According to r2SCAN, the barium palladium germanide Ba4Pd3Ge (space group Pmm2) has a real part ε_1 of the complex permittivity for 633 nm light of 5.6 and an absorptive part ε_2 of the complex permittivity for 633 nm light of 12.

At the r2SCAN level, the barium magnesium platinum silicide BaMg2PtSi (space group I4mm) shows a real part ε_1 of the complex permittivity for 633 nm light of -1.7 and an absorptive part ε_2 of the complex permittivity for 633 nm light of 19.

At the r2SCAN level, Pd6AgAu5 (space group P2/m) shows a real part ε_1 of the complex permittivity for 633 nm light of -7.0 and an absorptive part ε_2 of the complex permittivity for 633 nm light of 16.

According to r2SCAN, the Sr-Mg-Ag compound SrMg9Ag3 (space group C2/m) has a real part ε_1 of the complex permittivity for 633 nm light of -17 and an absorptive part ε_2 of the complex permittivity for 633 nm light of 12.

At the r2SCAN level, the Mg-Ag-Ga compound Mg2AgGa5 (space group I4/mmm) shows a real part ε_1 of the complex permittivity for 633 nm light of -38 and an absorptive part ε_2 of the complex permittivity for 633 nm light of 21.

According to r2SCAN, the Sr-Ag-Ga compound Sr3Ag7Ga2 (space group R-3m) has a real part ε_1 of the complex permittivity for 633 nm light of -16 and an absorptive part ε_2 of the complex permittivity for 633 nm light of 11.

According to r²SCAN+rVV10, the La-Ru-Bi compound La3RuBi (space group P6_3/mmc) has a real part ε_1 of the complex permittivity for 633 nm light of 6.1 and an absorptive part ε_2 of the complex permittivity for 633 nm light of 22.

At the r2SCAN level, the Ba-Ag-Ga compound BaAg10Ga2 (space group Fmmm) shows a real part ε_1 of the complex permittivity for 633 nm light of -18 and an absorptive part ε_2 of the complex permittivity for 633 nm light of 12.

According to r²SCAN+rVV10, ordered LaSe0.5S0.5 (space group R-3m) has a real part ε_1 of the complex permittivity for 633 nm light of -2.7 and an absorptive part ε_2 of the complex permittivity for 633 nm light of 2.2.

At the r2SCAN level, LiBa2Pb6 (space group Fm-3m) shows a real part ε_1 of the complex permittivity for 633 nm light of -8.3 and an absorptive part ε_2 of the complex permittivity for 633 nm light of 30.

According to r2SCAN, the Th-Cd-Sn compound ThCd2Sn (space group P4/mmm) has a real part ε_1 of the complex permittivity for 633 nm light of -11 and an absorptive part ε_2 of the complex permittivity for 633 nm light of 16.

At the r2SCAN level, the lanthanum palladium germanide LaPdGe3 (space group I4mm) shows a real part ε_1 of the complex permittivity for 633 nm light of -2.6 and an absorptive part ε_2 of the complex permittivity for 633 nm light of 27.